DFT results

With r²SCAN, we obtain for calcium scandium hafnium oxide (CaSc2HfO6) (P-6m2, hexagonal) a theoretical density of 5.060 g/cm³, a mean nearest-neighbor separation of 2.054 Å, an a of 3.558 Å, a length of lattice vector c of 12.11 Å and a mean distance between the scandium site and the 3 closest atoms of 2.112 Å. With HSE, we obtain for F6 Li2 Te1 (P-31c, trigonal) a theoretical density of 3.892 g/cm³, a mean nearest-neighbor separation of 2.055 Å, an a of 5.277 Å and a length of lattice vector c of 9.038 Å. Calculations on C8H6As2O2Te4 (P-1, triclinic) (at a pressure of 1.5 GPa) with r²SCAN+D3(BJ) yield a theoretical density of 4.045 g/cm³, a mean nearest-neighbor separation of 1.462 Å and a mean distance between the arsenic site and the 3 closest atoms of 1.936 Å. Calculations on MgZrAu (P4/nmm) with r²SCAN yield a theoretical density of 8.587 g/cm³, a mean nearest-neighbor separation of 2.868 Å, an a of 3.343 Å, a length of lattice vector c of 10.81 Å and a mean distance between the gold site and the 12 closest atoms of 3.041 Å. With GGA-PBEsol, we obtain for silver gold tin antimonide (Ag5Au2SnSb) (Imm2, orthorhombic) a theoretical density of 11.30 g/cm³, a mean nearest-neighbor separation of 2.818 Å, an a of 4.813 Å, a unit-cell edge length b of 8.744 Å, a length of lattice vector c of 8.193 Å and an average distance from the Ag site to its first coordination shell of 2.908 Å. Experiment gives Ni2Ge (P63/mmc) a = 3.934, c = 5.056 Å (B8_1). Calculations on dinickel germanide (Ni2Ge) (P63/mmc, hexagonal) with r²SCAN yield a theoretical density of 9.134 g/cm³, a mean nearest-neighbor separation of 2.371 Å, an a of 3.980 Å, a length of lattice vector c of 5.035 Å and an average distance from the Ni site to its first coordination shell of 2.565 Å. Calculations on intermetallic Nb3Mn5Co3Zn (P3m1, trigonal) with r²SCAN (remark: doubtful) yield a theoretical density of 8.269 g/cm³, a mean nearest-neighbor separation of 2.507 Å, an a of 4.874 Å, a length of lattice vector c of 7.766 Å and a mean distance between the zinc site and the 16 closest atoms of 2.857 Å. With GGA-PBEsol, we obtain for intermetallic Fe6PtPdAg2 (P4mm, tetragonal) a theoretical density of 10.66 g/cm³, a mean nearest-neighbor separation of 2.588 Å, an a of 2.712 Å, a length of lattice vector c of 18.06 Å and a mean distance between the silver site and the 12 closest atoms of 2.734 Å. With r²SCAN, we obtain for Cs4 In4 Po3 Te1 (Cm, monoclinic) a theoretical density of 5.380 g/cm³, a mean nearest-neighbor separation of 3.299 Å, an a of 9.448 Å, a unit-cell edge length b of 11.30 Å, a length of lattice vector c of 10.37 Å and a ∠(a, c) of the conventional cell of 103.2 degrees. With GGA-PBEsol, we obtain for potassium uranium sulfide (KU2S6) (Immm, orthorhombic) a theoretical density of 5.874 g/cm³, a mean nearest-neighbor separation of 2.660 Å, an a of 3.800 Å, a unit-cell edge length b of 5.113 Å, a length of lattice vector c of 20.59 Å and a mean distance between the sulfur site and the 4 closest atoms of 2.665 Å. Calculations on calcium platinum sulfide (CaPtS3) (P63/mmc, hexagonal) with r²SCAN yield a theoretical density of 5.022 g/cm³, a mean nearest-neighbor separation of 2.544 Å, an a of 6.347 Å, a length of lattice vector c of 6.281 Å and a mean distance between the sulfur site and the 2 closest atoms of 2.387 Å. Calculations on intermetallic TiRuAl3 (P3m1, trigonal) with r²SCAN yield a theoretical density of 4.532 g/cm³, a mean nearest-neighbor separation of 2.562 Å, an a of 4.281 Å, a length of lattice vector c of 5.306 Å and a mean distance between the ruthenium site and the 11 closest atoms of 2.683 Å. Calculations on gold gallium selenide (AuGaSe2) (Ibam, orthorhombic) with r²SCAN+D3(BJ) yield a theoretical density of 7.685 g/cm³, a mean nearest-neighbor separation of 2.523 Å, an a of 6.024 Å, a unit-cell edge length b of 10.32 Å, a length of lattice vector c of 5.902 Å and a mean distance between the gold site and the 8 closest atoms of 2.871 Å. Calculations on manganese indium fluoride (MnInF6) (R-3m, rhombohedral) with GGA-PBEsol (remark: doubtful) yield a theoretical density of 4.998 g/cm³, an a of 7.095 Å and a length of lattice vector c of 6.488 Å. With HSE, we obtain for F1 Nb1 O3 Tl2 (I4mm, tetragonal) a theoretical density of 7.712 g/cm³, a mean nearest-neighbor separation of 2.206 Å, an a of 3.941 Å, a length of lattice vector c of 15.77 Å and a mean distance between the thallium site and the 9 closest atoms of 3.021 Å. With r²SCAN, we obtain for intermetallic NiCo6Al (P4/mmm, tetragonal) a theoretical density of 8.209 g/cm³, a mean nearest-neighbor separation of 2.474 Å, an a of 3.531 Å, a length of lattice vector c of 7.128 Å and a mean distance between the cobalt site and the 12 closest atoms of 2.505 Å. With r²SCAN, we obtain for Bi1 Br2 Pb4 Sb1 (P2/m, monoclinic) a theoretical density of 7.953 g/cm³, a mean nearest-neighbor separation of 3.197 Å, an a of 7.900 Å, a unit-cell edge length b of 4.629 Å, a length of lattice vector c of 8.005 Å and a ∠(a, c) of the conventional cell of 109.8 degrees. Calculations on Pt2 S3 Se3 Sn1 (P3m1, trigonal) with HSE06+D3 yield a theoretical density of 7.207 g/cm³, a mean nearest-neighbor separation of 2.485 Å, an a of 3.650 Å, a length of lattice vector c of 16.82 Å and a mean distance between the tin site and the 6 closest atoms of 2.607 Å. With GGA-PBEsol, we obtain for Ba2LuWO6 (Fm-3m) a theoretical density of 8.503 g/cm³, a mean nearest-neighbor separation of 2.180 Å, an a of 8.291 Å and a mean distance between the barium site and the 5 closest atoms of 2.933 Å. Experiment gives NbCoSn (MgAgAs type, F-43m) a density of 8.54 g/cm³ (X-ray density). With r²SCAN, we obtain for NbCoSn (P-62m) a theoretical density of 9.233 g/cm³, a mean nearest-neighbor separation of 2.562 Å, an a of 6.724 Å, a length of lattice vector c of 3.728 Å and a mean distance between the niobium site and the 11 closest atoms of 2.878 Å. With GGA-PBEsol, we obtain for ordered MnS0.75Se0.25 (P3m1, trigonal) a theoretical density of 3.715 g/cm³, a mean nearest-neighbor separation of 2.411 Å, an a of 3.980 Å, a length of lattice vector c of 12.87 Å and a mean distance between the manganese site and the 4 closest atoms of 2.431 Å. Calculations on intermetallic Ir4MgZnHf2 (I4/mmm, tetragonal) with r²SCAN yield a theoretical density of 16.16 g/cm³, a mean nearest-neighbor separation of 2.732 Å, an a of 6.109 Å, a length of lattice vector c of 6.694 Å and a mean distance between the hafnium site and the 8 closest atoms of 2.732 Å. With r²SCAN, we obtain for intermetallic NbAlRu (Pmma, orthorhombic) a theoretical density of 7.897 g/cm³, a mean nearest-neighbor separation of 2.671 Å, an a of 12.23 Å, a unit-cell edge length b of 3.960 Å, a length of lattice vector c of 7.673 Å and a mean distance between the niobium site and the 12 closest atoms of 2.815 Å. With GGA-PBEsol, we obtain for strontium copper germanide (SrCuGe3) (I4mm, tetragonal) a theoretical density of 6.287 g/cm³, a mean nearest-neighbor separation of 2.610 Å, an a of 4.428 Å, a length of lattice vector c of 9.942 Å and a mean distance between the copper site and the 5 closest atoms of 2.456 Å. Calculations on RbAsBr4 (C2) with GGA-PBEsol yield a theoretical density of 3.621 g/cm³, a mean nearest-neighbor separation of 2.646 Å, an a of 10.96 Å, a unit-cell edge length b of 5.351 Å, a length of lattice vector c of 8.235 Å and a ∠(a, c) of the conventional cell of 114.3 degrees. Calculations on Cd2 P1 Sb3 Si2 (C2, monoclinic) with GGA-PBEsol yield a theoretical density of 5.159 g/cm³, a mean nearest-neighbor separation of 2.460 Å, an a of 12.95 Å, a unit-cell edge length b of 6.180 Å, a length of lattice vector c of 6.083 Å and a ∠(a, c) of the conventional cell of 116.5 degrees. Calculations on potassium manganese bismuth chloride (KMnBiCl6) (P312, trigonal) with GGA-PBEsol yield a theoretical density of 3.187 g/cm³, a mean nearest-neighbor separation of 2.601 Å, an a of 6.789 Å, a length of lattice vector c of 6.732 Å and a mean distance between the potassium site and the 6 closest atoms of 3.145 Å. With GGA-PBEsol, we obtain for intermetallic Fe3SnCd2 (P4/mmm, tetragonal) a theoretical density of 9.219 g/cm³, a mean nearest-neighbor separation of 2.690 Å, an a of 3.034 Å, a length of lattice vector c of 9.998 Å and a mean distance between the tin site and the 12 closest atoms of 2.769 Å. In experiments on ZnO2 (Pa-3), the density is 5.5 g/cm³. Calculations on zinc dioxide (ZnO2) (I41/amd, tetragonal) with r²SCAN yield a theoretical density of 4.608 g/cm³, a mean nearest-neighbor separation of 1.893 Å, an a of 3.834 Å, a length of lattice vector c of 9.552 Å and a shortest Zn nearest-neighbor distance of 1.893 Å. Calculations on MoW6Al (P4/mmm) with r²SCAN yield a theoretical density of 16.15 g/cm³, a mean nearest-neighbor separation of 2.727 Å, an a of 4.443 Å, a length of lattice vector c of 6.388 Å and a mean distance between the molybdenum site and the 8 closest atoms of 2.718 Å. With HSE, we obtain for Ge1 Rb2 Se4 Zn1 (P42/mcm, tetragonal) a theoretical density of 4.695 g/cm³, a mean nearest-neighbor separation of 2.669 Å, an a of 8.242 Å and a length of lattice vector c of 6.506 Å. With r²SCAN, we obtain for ordered GaP0.2As0.8 (R-3m, rhombohedral) a theoretical density of 6.109 g/cm³, a mean nearest-neighbor separation of 2.618 Å, an a of 3.716 Å, a length of lattice vector c of 46.31 Å and a mean distance between the gallium site and the 6 closest atoms of 2.644 Å.